Na2BaAg2Se3 [P-4m2] was studied in r²SCAN+rVV10, where its εs equals 21.
Within r²SCAN+rVV10, PtP2H2 [Pbca] is found to have an εs of 11.
Within r2SCAN, NaNO₃ [Ama2] is found to have an εs of 7. Measurements on NaNO3 (R-3c) find a static permittivity of 5.2 (293 K).
CsLu2F7 [Cmmm] was studied in r2SCAN, where its εs equals 7.
KBrF₄ [I4/mcm] was studied in r²SCAN+rVV10, where its εs equals 5.
RaC₄O₄ [I4₁/a] was studied in r2SCAN, where its εs equals 8.
Within r²SCAN+rVV10, InSiTe3 [P-31m] is found to have an εs of 17.
KGeI₃ [Cc] was studied in r²SCAN+rVV10, where its εs equals 16.
La₂GeI₂ [P3̄m1] was studied in r²SCAN+rVV10, where its εs equals 26.
Na₂NiP₂ [Cmcm] was studied in r²SCAN+rVV10, where its εs equals 20.
Within r2SCAN, Sr₄Al₆WO₁₆ [I4̄] is found to have an εs of 8.
K₂LiNbO₄ [Amm2] was studied in r2SCAN, where its εs equals 17.
LiNd3SiSe4S3 [P63] was studied in r²SCAN+rVV10, where its εs equals 15.
IrSi₃As₃ [Cm] was studied in r²SCAN+rVV10, where its εs equals 17.
AgScS₂ [R3̄m] was studied in r2SCAN, where its εs equals 29.
Within r²SCAN+rVV10, LiAl(BF₄)F₃ [R3] is found to have an εs of 5.